First-principles data

Calculations on the nearest metal to an H on metal at an O vacancy holding one H (charge +1) in underdense amorphous InGaZnO4 of density 5.24 g/cm³ with r2SCAN ΔSCF (remark: not checked against measurements; a learned potential made the glass; some sites aren't minima in HSE06; some sites include a lasting rearrangement of the glass) yield a 1σ width of the Ga 2p core-level shift (CLS) distribution for the 13 sites where that species is Ga of 0.24 eV and a 1σ width of the Zn 2p core-level shift (CLS) distribution for the 7 sites where that species is Zn of 0.28 eV. With r2SCAN on r2SCAN+rVV10 geometries, we obtain for an S atom (in C2H5S; bonded to C, and to Si of the surface; accepting an H bond from O) of reacted EtSH (split into C2H5S (on Si) and H (on O)) on dehydrated amorphous SiO2 surface exposing strained silicon atoms and bearing 1.4 free OH groups per square nanometer (adsorbate coverage of 0.69 per nm²) (remark: one small patch, and a learned potential made the glass; the surface is metastable, as it has a lower form; other products may be lower) a Bader charge on S in the ground state of -0.75 e, a Bader charge on S in the core-hole state, including the charge of the hole of -0.40 e and a Bader electron gain ΔN of the adsorbate in response to core ionization (overestimates the transferred charge) of 0.27.